First-principles data

| Formula | Symmetry | System | Method | Result |
|---|---|---|---|---|
| ordered PbZr₀.₇₅Ti₀.₂₅O₃ | Cm, #8 | free carriers (electrons) | r2SCAN + spin-orbit coupling | Seebeck coefficient (1e+18 cm⁻³ doping, 300 K) -428 μV/K; Seebeck coefficient (1e+19 cm⁻³ doping, 300 K) -241 μV/K; Seebeck coefficient (1e+20 cm⁻³ doping, 300 K) -107 μV/K; Seebeck coefficient (1e+21 cm⁻³ doping, 300 K) -50 μV/K |
| Sr₆YFe(BO₃)₆ | R-3, #148 | - | r2SCAN+U | specific heat c_v at 298 K 0.531 J/g·K |